DFT (r2SCAN) gives the (110) face of InMgPbNaSe₄ in Imma, #74 a γ_surf of 0.3 J m-2.
r²SCAN+rVV10 gives the (0001) face of Zr₃Te₄ in R3m, #160 a γ_surf of 0.2 J m-2.
r²SCAN+rVV10 gives the (100) face of Sn₂CdHgCs₄ in P1̄, #2 a γ_surf of 0.2 J m-2.
DFT (r2SCAN) gives the (311) face of Sn₂Ca₆NCl in Fm3̄m, #225 a γ_surf of 0.8 J m-2.
DFT (r2SCAN) gives the (011) face of SnIrMn in Cmcm, #63 a γ_surf of 1.4 J m-2.
DFT (r2SCAN) gives the (112̄3) face of BeIr in P6̄m2, #187 a γ_surf of 2.8 J m-2.
DFT (r2SCAN) predicts that the (0001) face of WSc₆O₁₂ in R3̄, #148 has a γ_surf of 1.2 J m-2.
DFT-PBEsol gives the (130) face of Mo₂NbC₂ in Cmcm, #63 a γ_surf of 2.2 J m-2.
DFT (r2SCAN) predicts that the (011̄3) face of Be₄NbSc₃Si₄ in P3̄m1, #164 has a γ_surf of 1.8 J m-2.
DFT (r2SCAN) gives the (110) surface of MgZnO2 in Pmc21 a γ_surf of 1.3 J m-2.
DFT (r2SCAN) predicts that the (214) face of Mo₃Ta in P4/nmm, #129 has a γ_surf of 3.2 J m-2.
r²SCAN+rVV10 gives the (221) face of TlGeO₃ in Pm3̄m, #221 a γ_surf of 0.7 J m-2.